1. Zr14Te13 (P-6m2), no spin: DFT (r2SCAN) average volume per atom 24.3 A^3/atom
2. TaScC2 (R-3m): DFT (r2SCAN) net magnetic moment μ 0.00 μ_B/atom